Computed values

At the DFT (r2SCAN) level, PdPtS2 (Pmmm) shows a F_vib(50 K) of 45 meV atom⁻¹, a F_vib(100 K) of 41 meV atom⁻¹, a F_vib(200 K) of 26 meV atom⁻¹, a F_vib(298 K) of 2 meV atom⁻¹, a F_vib(600 K) of -113 meV atom⁻¹ and a F_vib(1000 K) of -323 meV atom⁻¹.
According to DFT (r2SCAN), Ca2YBiO6 (R3) has a F_vib(50 K) of 57 meV atom⁻¹, a F_vib(100 K) of 56 meV atom⁻¹, a F_vib(200 K) of 46 meV atom⁻¹, a F_vib(298 K) of 28 meV atom⁻¹, a F_vib(600 K) of -64 meV atom⁻¹ and a F_vib(1000 K) of -244 meV atom⁻¹.
According to DFT (r2SCAN), SrAlH₅ (Pbcm) has a F_vib(50 K) of 148 meV atom⁻¹, a F_vib(100 K) of 146 meV atom⁻¹, a F_vib(200 K) of 140 meV atom⁻¹, a F_vib(298 K) of 131 meV atom⁻¹, a F_vib(600 K) of 78 meV atom⁻¹ and a F_vib(1000 K) of -34 meV atom⁻¹.
At the DFT (r2SCAN) level, Rb2Cu(H2P2O7)2·2H2O (P-1) shows a F_vib(50 K) of 142 meV atom⁻¹, a F_vib(100 K) of 139 meV atom⁻¹, a F_vib(200 K) of 130 meV atom⁻¹, a F_vib(298 K) of 116 meV atom⁻¹, a F_vib(600 K) of 43 meV atom⁻¹ and a F_vib(1000 K) of -98 meV atom⁻¹.
At the r2SCAN+U level, ZnNiAlO₄ (C2/c) shows a F_vib(50 K) of 78 meV atom⁻¹, a F_vib(100 K) of 77 meV atom⁻¹, a F_vib(200 K) of 71 meV atom⁻¹, a F_vib(298 K) of 59 meV atom⁻¹, a F_vib(600 K) of -10 meV atom⁻¹ and a F_vib(1000 K) of -158 meV atom⁻¹.
According to DFT (r2SCAN), Na₂AlSi₃O₈(OH) (P1̄) has a F_vib(50 K) of 101 meV atom⁻¹, a F_vib(100 K) of 100 meV atom⁻¹, a F_vib(200 K) of 93 meV atom⁻¹, a F_vib(298 K) of 79 meV atom⁻¹, a F_vib(600 K) of 8 meV atom⁻¹ and a F_vib(1000 K) of -136 meV atom⁻¹.
According to DFT (r2SCAN), monoclinic GaAlO₃ (C2/m) has a F_vib(50 K) of 83 meV atom⁻¹, a F_vib(100 K) of 82 meV atom⁻¹, a F_vib(200 K) of 77 meV atom⁻¹, a F_vib(298 K) of 66 meV atom⁻¹, a F_vib(600 K) of -1 meV atom⁻¹ and a F_vib(1000 K) of -143 meV atom⁻¹.
At the DFT (r2SCAN) level, Ag₂BeSiS₄ (I4̄) shows a F_vib(50 K) of 47 meV atom⁻¹, a F_vib(100 K) of 43 meV atom⁻¹, a F_vib(200 K) of 26 meV atom⁻¹, a F_vib(298 K) of 1 meV atom⁻¹, a F_vib(600 K) of -118 meV atom⁻¹ and a F_vib(1000 K) of -332 meV atom⁻¹.
According to DFT (r2SCAN), Pb4Cu(SO4)2(OH)6 (P-1) has a F_vib(50 K) of 122 meV atom⁻¹, a F_vib(100 K) of 120 meV atom⁻¹, a F_vib(200 K) of 108 meV atom⁻¹, a F_vib(298 K) of 89 meV atom⁻¹, a F_vib(600 K) of 2 meV atom⁻¹ and a F_vib(1000 K) of -162 meV atom⁻¹.
According to r2SCAN+U, SrNi₂F₈ (C2) has a F_vib(50 K) of 55 meV atom⁻¹, a F_vib(100 K) of 53 meV atom⁻¹, a F_vib(200 K) of 42 meV atom⁻¹, a F_vib(298 K) of 22 meV atom⁻¹, a F_vib(600 K) of -77 meV atom⁻¹ and a F_vib(1000 K) of -265 meV atom⁻¹.
According to r2SCAN+rVV10, Mo₂TeSe₃ (P3m1) has a F_vib(50 K) of 35 meV atom⁻¹, a F_vib(100 K) of 32 meV atom⁻¹, a F_vib(200 K) of 16 meV atom⁻¹, a F_vib(298 K) of -11 meV atom⁻¹, a F_vib(600 K) of -135 meV atom⁻¹ and a F_vib(1000 K) of -358 meV atom⁻¹.
According to DFT (r2SCAN), SrPtWO₆ (P312) has a F_vib(50 K) of 67 meV atom⁻¹, a F_vib(100 K) of 64 meV atom⁻¹, a F_vib(200 K) of 53 meV atom⁻¹, a F_vib(298 K) of 35 meV atom⁻¹, a F_vib(600 K) of -56 meV atom⁻¹ and a F_vib(1000 K) of -233 meV atom⁻¹.
According to r2SCAN+U, MgNiF5 (P21/c) has a F_vib(50 K) of 59 meV atom⁻¹, a F_vib(100 K) of 58 meV atom⁻¹, a F_vib(200 K) of 48 meV atom⁻¹, a F_vib(298 K) of 31 meV atom⁻¹, a F_vib(600 K) of -61 meV atom⁻¹ and a F_vib(1000 K) of -238 meV atom⁻¹.
At the DFT (r2SCAN) level, Nb₂Pd₃Se₈ (Pbam) shows a F_vib(50 K) of 31 meV atom⁻¹, a F_vib(100 K) of 27 meV atom⁻¹, a F_vib(200 K) of 8 meV atom⁻¹, a F_vib(298 K) of -23 meV atom⁻¹, a F_vib(600 K) of -158 meV atom⁻¹ and a F_vib(1000 K) of -396 meV atom⁻¹.
At the r2SCAN+rVV10 level, barium hydride bromide (P4/nmm) shows a F_vib(50 K) of 59 meV atom⁻¹, a F_vib(100 K) of 54 meV atom⁻¹, a F_vib(200 K) of 33 meV atom⁻¹, a F_vib(298 K) of 3 meV atom⁻¹, a F_vib(600 K) of -123 meV atom⁻¹ and a F_vib(1000 K) of -346 meV atom⁻¹.
According to DFT (r2SCAN), SrRhIrO₆ (P312) has a F_vib(50 K) of 65 meV atom⁻¹, a F_vib(100 K) of 63 meV atom⁻¹, a F_vib(200 K) of 53 meV atom⁻¹, a F_vib(298 K) of 35 meV atom⁻¹, a F_vib(600 K) of -55 meV atom⁻¹ and a F_vib(1000 K) of -230 meV atom⁻¹.